First-principles data

At the DFT (LDA) level, B2 CaCd shows a heat of formation of -0.39 eV per atom. At the DFT-PBE level, AgPtSbSn (No. 31) shows a heat of formation of -0.16 eV per atom. At the DFT-PBEsol level, CdMnS2 (Cm) shows a heat of formation of -0.55 eV per atom. At the PET-OMat-S (machine-learned potential) level, NVZr₃ (No. 63) shows a heat of formation of -0.65 eV per atom. According to DFT-PBEsol, NaAgCl2 (P4/mmm) has a heat of formation of -1.13 eV per atom. According to SevenNet-l3i5+D3(BJ) (machine-learned potential), BCaNaO₃ (No. 15) has a heat of formation of -2.61 eV per atom. According to DFT-PBE, GeTiSe4 (Cmmm) has a heat of formation of -0.45 eV per atom. According to PET-OMat-S (machine-learned potential), Co₄Ni₃Si₄V (No. 6) has a heat of formation of -0.45 eV per atom.